adsorbate-free (111) surface of CoSi2 with Si/Co/Si as its top three atomic layers, surface Si atom (bonded to 2 Co, and to 2 O of the adsorbate; 1.1 Å above the adsorbate-free surface's top heavy atom) beside reacted RuO4 (split into O3Ru (on Co and Si) and O (on Co and Si)), θ = 0.91 nm⁻²
functional: r2SCAN+rVV10
remark: other products may be lower
shortest bond length Si-Co: 2.27 Å
longest bond length Si-Co: 2.42 Å
shortest bond length Si-O (to the adsorbate): 1.58 Å
longest bond length Si-O (to the adsorbate): 1.72 Å